formula	space group	case	method	remark	result
CaAl4	No. 139	(110)-oriented single crystal, current in the (110) plane at 90° to [1-10], completely diffuse boundary scattering at the surfaces	r2SCAN + a Boltzmann size-effect model	not checked against measurements; its bulk resistivity comes from a calculation that missed its lab check	electrical resistivity at T = 295 K for a square cross-section interconnect line with 5 nm width 147 uOhm cm; electrical resistivity at T = 295 K for a square cross-section interconnect line with 10 nm width 96.7 uOhm cm; electrical resistivity at T = 295 K for a square cross-section interconnect line with 20 nm width 71.4 uOhm cm
gas-phase dissociative ionization e⁻ + AlH2(SMe) → AlH2⁺ + SMe + 2 e⁻	-	-	CCSD(T)//ωB97X-D3(BJ)	not checked against measurements	0 K thermochemical limit for the reaction 11.00 eV